First-principles data

Compound	Symmetry	Case	Theory	Result
SrNi5Ge2P	Cmcm	-	r2SCAN meta-GGA	density 7.14 g/cm³; energy above competing phases 12 meV/atom; cohesive energy 4.55 eV/atom; states at Fermi level 0.51 per eV per atom
tetragonal Ni4CoO4(PO4)	I-4m2, no. 119	element: Co	PBEsol+U+V	mean U by linear response 6.96 eV; mean V to the ligands by linear response 1.31 eV; d share of the valence-band top by PBEsol+U+V 18 %